{"formula": "NbSe3", "sg": "P21/m", "xc": "r2SCAN+rVV10", "Nb 4d PDOS at EF (states/eV/Nb atom)": 0.41, "Se 4p PDOS at EF (states/eV/Se atom)": 0.074}
{"formula": "ZnPtZr2", "sg": "P4/mmm", "xc": "r²SCAN", "Zr 4d PDOS at EF (states/eV/Zr atom)": 1.03, "Pt 5d PDOS at EF (states/eV/Pt atom)": 0.38, "Zn 3d PDOS at EF (states/eV/Zn atom)": 0.012}
{"formula": "Au4Ag", "sg": "Immm", "xc": "r²SCAN", "Ag 4d PDOS at EF (states/eV/Ag atom)": 0.046, "Au 5d PDOS at EF (states/eV/Au atom)": 0.075}
{"formula": "LaRh4Sn", "sg": "F-43m", "xc": "r²SCAN", "La 5d PDOS at EF (states/eV/La atom)": 0.25, "La 4f PDOS at EF (states/eV/La atom)": 0.071, "Rh 4d PDOS at EF (states/eV/Rh atom)": 1.04, "Sn 5s PDOS at EF (states/eV/Sn atom)": 0.15, "Sn 5p PDOS at EF (states/eV/Sn atom)": 0.15}
{"formula": "SnIn3La2", "sg": "Pmm2", "xc": "r²SCAN", "La 5d PDOS at EF (states/eV/La atom)": 0.77, "La 4f PDOS at EF (states/eV/La atom)": 0.080, "In 5s PDOS at EF (states/eV/In atom)": 0.032, "In 5p PDOS at EF (states/eV/In atom)": 0.18, "Sn 5s PDOS at EF (states/eV/Sn atom)": 0.028, "Sn 5p PDOS at EF (states/eV/Sn atom)": 0.12}
{"formula": "Yb2Co2SiC", "sg": "Immm", "xc": "r²SCAN", "Yb 5d PDOS at EF (states/eV/Yb atom)": 0.24, "Yb 4f PDOS at EF (states/eV/Yb atom)": 2.71, "Co 3d PDOS at EF (states/eV/Co atom)": 0.58, "Si 3p PDOS at EF (states/eV/Si atom)": 0.24, "C 2p PDOS at EF (states/eV/C atom)": 0.18}
{"formula": "CuIrTi", "sg": "Cmcm", "xc": "r²SCAN", "Ti 3d PDOS at EF (states/eV/Ti atom)": 1.26, "Ir 5d PDOS at EF (states/eV/Ir atom)": 0.24, "Cu 3d PDOS at EF (states/eV/Cu atom)": 0.22}
{"formula": "Zr5Hf4", "sg": "I4/mmm", "xc": "r²SCAN", "Hf 5d PDOS at EF (states/eV/Hf atom)": 1.08, "Zr 4d PDOS at EF (states/eV/Zr atom)": 1.21}
{"formula": "PtCuAg", "sg": "P3m1", "xc": "r²SCAN", "Pt 5d PDOS at EF (states/eV/Pt atom)": 0.52, "Cu 3d PDOS at EF (states/eV/Cu atom)": 0.11, "Ag 4d PDOS at EF (states/eV/Ag atom)": 0.040}
{"formula": "BiBaSb", "sg": "Cmcm", "xc": "r2SCAN+rVV10", "Ba 5d PDOS at EF (states/eV/Ba atom)": 0.14, "Bi 6s PDOS at EF (states/eV/Bi atom)": 0.025, "Bi 6p PDOS at EF (states/eV/Bi atom)": 0.34, "Sb 5s PDOS at EF (states/eV/Sb atom)": 0.016, "Sb 5p PDOS at EF (states/eV/Sb atom)": 0.22}
{"formula": "ZnPd2", "sg": "I4/mmm", "xc": "r²SCAN", "Pd 4d PDOS at EF (states/eV/Pd atom)": 0.25, "Zn 3d PDOS at EF (states/eV/Zn atom)": 0.007}
{"formula": "Au2U", "sg": "P6/mmm", "xc": "r²SCAN", "U 6d PDOS at EF (states/eV/U atom)": 0.22, "U 5f PDOS at EF (states/eV/U atom)": 0.68, "Au 5d PDOS at EF (states/eV/Au atom)": 0.033}
{"formula": "NiInGa2", "sg": "Cmcm", "xc": "r²SCAN", "Ni 3d PDOS at EF (states/eV/Ni atom)": 0.28, "In 5s PDOS at EF (states/eV/In atom)": 0.084, "In 5p PDOS at EF (states/eV/In atom)": 0.11, "Ga 4s PDOS at EF (states/eV/Ga atom)": 0.047, "Ga 4p PDOS at EF (states/eV/Ga atom)": 0.22}
{"formula": "C12H16AuS8", "sg": "P1", "xc": "r2SCAN+rVV10", "Au 5d PDOS at EF (states/eV/Au atom)": 0.093, "C 2p PDOS at EF (states/eV/C atom)": 0.12, "H 1s PDOS at EF (states/eV/H atom)": 0.002, "S 3p PDOS at EF (states/eV/S atom)": 0.38}
{"formula": "Y2Ni7Zn3", "sg": "P2/m", "xc": "r²SCAN", "Y 4d PDOS at EF (states/eV/Y atom)": 0.51, "Ni 3d PDOS at EF (states/eV/Ni atom)": 0.54, "Zn 3d PDOS at EF (states/eV/Zn atom)": 0.016}
{"formula": "Al3PdMg3Si2", "sg": "P-62m", "xc": "r²SCAN", "Pd 4d PDOS at EF (states/eV/Pd atom)": 0.036, "Al 3p PDOS at EF (states/eV/Al atom)": 0.19, "Si 3p PDOS at EF (states/eV/Si atom)": 0.33}